formula & space group & method & result \\
\hline
Y$_2$Ni$_4$As$_3$P & P-4m2 & r2SCAN & volume 15.5 Å3/atom \\
Y$_3$NiAg$_2$In$_3$ & P-62m & r2SCAN & σ$_{abs}$/V for a small spherical nanoparticle in water at λ = 400–700 nm 17 μm²/μm³; σ$_{abs}$/V for a small spherical nanoparticle in water at λ = 700–1350 nm 5.6 μm²/μm³ \\